Computed values

Calculations on the gas-phase fragmentation of ReO2Br⁺ to Br⁺ and neutral ReO2 with ωB97M-V//ωB97X-D3(BJ) (remark: not checked against measurements) yield a dissociation energy at 0 K of 6.03 eV.
Calculations on gas-phase fragmentation of the SeOBr2⁻ anion to Br⁻ and neutral SeOBr with ωB97M-V//ωB97X-D3(BJ) (remark: not checked against measurements) yield a dissociation energy at 0 K of 1.28 eV.
Calculations on the MoO2Cl⁻ + Cl dissociation channel of isolated MoO2Cl2⁻ with ωB97M-V//ωB97X-D3(BJ) (remark: not checked against measurements; a ground state's spin is unsure) yield a dissociation energy at 0 K of 4.32 eV.
With ωB97M-V//ωB97X-D3(BJ), we obtain for the gas-phase dissociation MnOF2⁻ → MnOF⁻ + F (remark: not checked against measurements; the double hybrid and the other functionals disagree) a dissociation energy at 0 K of 4.83 eV.
With ωB97M-V//ωB97X-D3(BJ), we obtain for the gas-phase dissociation BMe2(StBu)⁻ → BMe(StBu)⁻ + CH3 (remark: not checked against measurements; the ion is at best metastable) a dissociation energy at 0 K of 3.08 eV.
With ωB97M-V//ωB97X-D3(BJ), we obtain for MoCl4I⁺ → MoCl4⁺ + I (gas phase) (remark: not checked against measurements; unsure, as CCSD(T) disagrees; a ground state's spin is unsure) a dissociation energy at 0 K of 0.09 eV.
Calculations on the NbF2Cl2⁻ + F dissociation channel of isolated NbF3Cl2⁻ with ωB97M-V//ωB97X-D3(BJ) (remark: not checked against measurements; a ground state's spin is unsure) yield a dissociation energy at 0 K of 5.68 eV.
With ωB97M-V//ωB97X-D3(BJ), we obtain for the gas-phase dissociation GaMe2(OtBu)⁻ → GaMe(OtBu)⁻ + CH3 (remark: not checked against measurements; the ion is at best metastable) a dissociation energy at 0 K of 1.71 eV.
With ωB97M-V//ωB97X-D3(BJ), we obtain for the gas-phase dissociation SiMeCl⁻ → SiMe + Cl⁻ (remark: not checked against measurements) a dissociation energy at 0 K of 1.77 eV.
Calculations on the gas-phase dissociation CH2NHMe⁺ → NHMe⁺ (rearranged) + CH2 (parent molecule: methylaminomethyl radical) with ωB97M-V//ωB97X-D3(BJ) (remark: not checked against measurements) yield a dissociation energy at 0 K of 4.41 eV.
Calculations on the gas-phase dissociation AlBr3(py)⁺ → AlBr2(py) + Br⁺ (py: pyridine) with ωB97M-V//ωB97X-D3(BJ) (remark: not checked against measurements) yield a dissociation energy at 0 K of 7.29 eV.
Calculations on the gas-phase dissociation TeO3⁺ → TeO2 + O⁺ with ωB97M-V//ωB97X-D3(BJ) (remark: not checked against measurements; unsure, as CCSD(T) disagrees; spin-contaminated) yield a dissociation energy at 0 K of 4.10 eV.
Calculations on the gas-phase dissociation IrCp(CO)(PF3)⁺ → IrCp(PF3)⁺ + CO with ωB97M-V//ωB97X-D3(BJ) (remark: not checked against measurements; far from the other functionals) yield a dissociation energy at 0 K of 2.43 eV.
With ωB97M-V//ωB97X-D3(BJ), we obtain for the gas-phase dissociation AlCl(OiPr)⁻ → AlCl + OiPr⁻ (remark: not checked against measurements) a dissociation energy at 0 K of 3.03 eV.
Calculations on the gas-phase dissociation SnCl2(PMe3)⁻ → SnCl2⁻ + PMe3 with ωB97M-V//ωB97X-D3(BJ) (remark: not checked against measurements) yield a dissociation energy at 0 K of 0.26 eV.
With ωB97M-V//ωB97X-D3(BJ), we obtain for the gas-phase dissociation c-C3F6O⁺ (rearranged) → C2F3O⁺ (SMILES F[C]1OC1(F)F) (rearranged) + CF3 (parent molecule: hexafluoropropylene oxide) (remark: not checked against measurements) a dissociation energy at 0 K of 1.40 eV.
With ωB97M-V//ωB97X-D3(BJ), we obtain for the gas-phase dissociation TeMe(vinyl)⁺ → Te(vinyl)⁺ + CH3 (remark: not checked against measurements) a dissociation energy at 0 K of 2.78 eV.
With ωB97M-V//ωB97X-D3(BJ), we obtain for gas-phase decomposition of the InCl(NH2)⁻ anion to NH2⁻ and neutral InCl (remark: not checked against measurements) a dissociation energy at 0 K of 2.83 eV.
Calculations on the gas-phase dissociation GeH2(vinyl)⁻ → GeH2 + C2H3⁻ with ωB97M-V//ωB97X-D3(BJ) (remark: not checked against measurements) yield a dissociation energy at 0 K of 3.37 eV.
Calculations on the gas-phase dissociation CoCl2⁻ → CoCl + Cl⁻ with ωB97M-V//ωB97X-D3(BJ) (remark: not checked against measurements) yield a dissociation energy at 0 K of 3.11 eV.
Calculations on the neutral loss of CaH from rearranged gaseous CaH2⁺ yielding H⁺ with ωB97M-V//ωB97X-D3(BJ) (remark: not checked against measurements) yield a dissociation energy at 0 K of 10.03 eV.
Calculations on the gas-phase dissociation AlMe(OH)2⁻ → AlMe(OH)⁻ + OH with ωB97M-V//ωB97X-D3(BJ) (remark: not checked against measurements; the ion is at best metastable) yield a dissociation energy at 0 K of 4.30 eV.
Calculations on the gas-phase dissociation SiClBr3⁻ → SiClBr2 + Br⁻ with ωB97M-V//ωB97X-D3(BJ) (remark: not checked against measurements) yield a dissociation energy at 0 K of 1.70 eV.
Calculations on gas-phase fragmentation of the ZrF3Cl⁻ anion to Cl⁻ and neutral ZrF3 with ωB97M-V//ωB97X-D3(BJ) (remark: not checked against measurements) yield a dissociation energy at 0 K of 2.37 eV.